Calculated properties

r2SCAN ΔSCF on r2SCAN+rVV10 geometries predicts that an N atom (bonded to 2 C and Si, and to Ti of the surface) of intact adsorbed SiMe3(NMe2) on bare C54-TiSi2(001) (coverage 0.64 per nm²) (remark: not checked against measurements; the thin slab distorts; the surface is metastable, as it has a lower form; a bond of the surface opens) has a N 1s core-level shift vs. N bound to 2 C and Si in gas-phase DMATMS after adding the work function of the adsorbate-free surface of -0.07 eV, a N 1s BE shift (initial-state only, adsorbate-free surface WF added, vs. N bound to 2 C and Si in TMSDMA gas) of 2.04 eV and a N 1s binding energy shift due to final-state screening (reference: nitrogen attached to 2 C and one Si in an isolated SiMe3(NMe2) molecule, after addition of the work function of the surface without adsorbate) of -2.11 eV.
PBEsol ΔSCF on HSE06 geometries gives an N atom (bonded to 1 H at 1.01 Å and 2 Si at 1.67 to 1.68 Å; 6.7 Å into the amorphous Si3N4 from the interface) in a stack of SiO2/Si3N4 (remark: atoms' shifts narrowly missed their lab check; one small model of the interface) a N 1s chemical shift from the average binding energy in the bulk-like region of the amorphous Si3N4 of -0.04 eV, an initial-state ΔBE(N 1s) vs. mean line in the a-Si3N4 interior of -0.51 eV and a final-state term of ΔE_B(N 1s) relative to the mean line inside the a-Si3N4 of 0.47 eV.